DFT results

Calculations on MnV2O6 (I4/mmm) with GGA-PBE yield a largest atom-resolved magnetic moment of 3.60 Bohr magnetons, a saturation magnetization of 0.00 T and an energy by which FM order is favored over the best competing order of -27 meV per magnetic atom.
With r2SCAN+U, we obtain for Ni13Li6Si6O32 (C2/m) (remark: the magnetic order is undecided) a largest atom-resolved magnetic moment of 1.66 Bohr magnetons.
Calculations on Sc3FeO6 (Amm2) with r²SCAN yield a largest atom-resolved magnetic moment of 3.60 Bohr magnetons, a saturation magnetization of 0.00 T and an energy by which FM order is favored over the best competing order of -130.8 meV per magnetic atom.
Calculations on PbPd3CsS2 (R-3m) with r²SCAN yield a largest atom-resolved magnetic moment of 0.20 Bohr magnetons, a saturation magnetization of 0.05 T, a magnitude of the spin polarisation of the Fermi-level density of states of 1 % and an energy by which FM order is favored over the best competing order of 0.0 meV per magnetic atom.
With r2SCAN+U+rVV10, we obtain for TiBr2F (Immm) a largest atom-resolved magnetic moment of 0.67 Bohr magnetons, a saturation magnetization of 0.00 T and an energy by which FM order is favored over the best competing order of -6 meV per magnetic atom.
With r²SCAN, we obtain for Ni2SrF6 (R32) a largest atom-resolved magnetic moment of 1.68 Bohr magnetons, a saturation magnetization of 0.00 T and an energy by which FM order is favored over the best competing order of -102.9 meV per magnetic atom.
With r²SCAN, we obtain for Gd4Si2Bi (I-42d) a largest atom-resolved magnetic moment of 7.12 Bohr magnetons, a saturation magnetization of 1.81 T, a magnitude of the spin polarisation of the Fermi-level density of states of 99 % and an energy by which FM order is favored over the best competing order of 34 meV per magnetic atom.
With r2SCAN+U, we obtain for NiTeO3·H2O (Pmn21) a largest atom-resolved magnetic moment of 1.71 Bohr magnetons, a saturation magnetization of 0.00 T and an energy by which FM order is favored over the best competing order of -10 meV per magnetic atom.
With r2SCAN+U+rVV10, we obtain for potassium tetrachloromanganate(II) (K2MnCl4) (Cmce) a largest atom-resolved magnetic moment of 4.43 Bohr magnetons and an energy by which FM order is favored over the best competing order of -35 meV per magnetic atom.
With r2SCAN+rVV10, we obtain for RbNi4O8 (Cmcm) (remark: the magnetic order is undecided) a largest atom-resolved magnetic moment of 0.79 Bohr magnetons, a saturation magnetization of 0.06 T and a magnitude of the spin polarisation of the Fermi-level density of states of 29 %.
With r2SCAN+U, we obtain for MoSi2O5(AsO4) (Ccce) a largest atom-resolved magnetic moment of 0.42 Bohr magnetons, a saturation magnetization of 0.00 T and an energy by which FM order is favored over the best competing order of -1 meV per magnetic atom.
Calculations on wolframite-type ReMnO4 with r²SCAN yield a largest atom-resolved magnetic moment of 3.99 Bohr magnetons, a saturation magnetization of 0.70 T and a magnitude of the spin polarisation of the Fermi-level density of states of 100 %.
With r2SCAN+U, we obtain for Fe3MoO6 (R3) a largest atom-resolved magnetic moment of 3.91 Bohr magnetons and a saturation magnetization of 0.22 T.
Calculations on NaMnFeF7 (C2/c) with r2SCAN+U yield a largest atom-resolved magnetic moment of 4.03 Bohr magnetons, a saturation magnetization of 0.00 T and an energy by which FM order is favored over the best competing order of -26.6 meV per magnetic atom.
Calculations on MnNaSiO4 (Pnma) with r2SCAN+U+rVV10 yield a largest atom-resolved magnetic moment of 3.30 Bohr magnetons, a saturation magnetization of 0.63 T and an energy by which FM order is favored over the best competing order of 2 meV per magnetic atom.
With r²SCAN, we obtain for Al8Ni7Ti6Si8 (Fm-3m) (remark: the magnetic order is undecided) a largest atom-resolved magnetic moment of 0.14 Bohr magnetons, a saturation magnetization of 0.03 T, a magnitude of the spin polarisation of the Fermi-level density of states of 35 % and an energy by which FM order is favored over the best competing order of 1 meV per magnetic atom.